First-principles data

compound	symmetry	system	theory	remark	result
DyNaSe2	R-3m, no. 166	T/K = 600	r2SCAN+rVV10	-	lattice thermal conductivity 1.8 W/(m K); isotopically pure lattice thermal conductivity 1.8 W/(m K); lattice thermal conductivity in 100 nm grains 1.6 W/(m K); lattice thermal diffusivity 1.1 mm²/s; isochoric heat capacity 1.64 MJ/(m³ K); heat capacity weighted anharmonic linewidth percent of frequency 4.5
MgGaAlS4	I-4	-	r²SCAN	signs depend on the cell's orientation	piezoelectric strain coefficient (d14) -4.9 pC/N; piezoelectric strain coefficient (d15) -1.3 pC/N; piezoelectric strain coefficient (d31) -2.3 pC/N; piezoelectric strain coefficient (d36) -9.1 pC/N
C38-type AlMnGe	-	-	r²SCAN	-	bulk modulus 109 GPa
diaspore (AlO2H)	Pnma, no. 62	-	r²SCAN	-	rms displacement along one axis at 298 K (Al) 0.056 Å; rms displacement along one axis at 298 K (O) 0.062 Å; rms displacement along one axis at 298 K (H) 0.123 Å
Bi2CaO4	C2/m, no. 12	T/K = 300	r2SCAN+rVV10	-	lattice thermal conductivity 4.2 W/(m K); isotopically pure lattice thermal conductivity 4.2 W/(m K); lattice thermal conductivity in 100 nm grains 3.1 W/(m K); lattice thermal diffusivity 2.0 mm²/s; isochoric heat capacity 2.07 MJ/(m³ K); heat capacity weighted anharmonic linewidth percent of frequency 3.2
GeAs2O7	P-1, no. 2	T/K = 600	r²SCAN	-	frequency below which heat is carried in 100 nm grains (50%) 78 cm-1; frequency below which heat is carried in 100 nm grains (90%) 256 cm-1
ordered Zr0.25Ti0.75N	Cmmm, no. 65	-	r²SCAN	-	highest mode slope 3.3 cm-1/GPa; highest mode Gruneisen parameter 1.52; least Gruneisen parameter of modes from 50 cm-1 1.22; bulk modulus 281 GPa
Sr4BiSbO	I4mm	holes	HSE06+SOC	-	highest power factor over relaxation time (with a coefficient of at least 100 microvolt per K, 300 K) 4.2 ×10¹⁰ W/(m K² s)